First-principles data

Compound & System & Method & Remark & Result \\
\hline
4H-carborundum & W atom occupying a Si lattice site, lattice site of multiplicity 2 and Wyckoff letter a, bonded to 4 C, bond lengths averaging 1.88 Å & DFT (r2SCAN) & - & net atomic charge of W from Bader analysis, defect charge state +2 2.02 e; net atomic charge of W from Bader analysis, defect charge state +1 1.83 e; net atomic charge of W from Bader analysis, defect charge state 0 1.61 e \\
Hdmpd adsorbed on Ru(0001) & Hdmpd: 2,4-dimethyl-1,3-pentadiene & rev-vdW-DF2 & this method missed its lab check & adsorption energy, with more negative values meaning stronger binding -2.53 eV; formation energy with CH4(g) and H2(g) as reference states 3.88 eV \\
a free-standing (111) film of 5 cation layers cut from polar orthorhombic (Pca21) HfO2 & polar axis c, with 1 × (3 O replaced by 2 N) on each face per 45 Å² cell & r²SCAN+rVV10 & not checked against measurements & mean bond length of nitrogen with 4 cation neighbours on the positively polarised face 2.10 angstrom; ⟨q_Bader⟩ of N_4c at the positive polar surface -1.69 e; mean bond length of oxygen with 2 cation neighbours on the positively polarised face 2.00 angstrom; ⟨q_Bader⟩ of O_2c at the positive polar surface -1.25 e; mean bond length of oxygen with 3 cation neighbours on the positively polarised face 2.15 angstrom; ⟨q_Bader⟩ of O_3c at the positive polar surface -1.34 e \\
methylated a-SiO2 (SiOCH model) with 2.8 Si-CH3 and 1.4 OH per nm² & reaction O-H* + Hf(NMe2)4 → O-Hf(NMe2)3* + HNMe2 (Hf(NMe2)4 = tetrakis(dimethylamido)hafnium) at a full inhibitor layer of bis(dimethylamino)dimethylsilane (bound by SiMe2(NMe2)2 + H* → SiC4H12N* + C2H7N; 0.7 per nm²), 1.45 nm² supercell & ωB97M-V//r²SCAN+rVV10 & not checked against measurements; one patch of a glass that a learned potential made; the slab may have a lower form; the top may be a constrained point on the way into the layer & E_TS relative to the separated reactants -0.36 eV \\